zinc-blende aluminum arsenide, V_{Al}-mediated Sn_{Al} diffusion, path: the lowest for long-range travel, charge -2 / r²SCAN (remark: not checked against measurements) / migration barrier 1.96 eV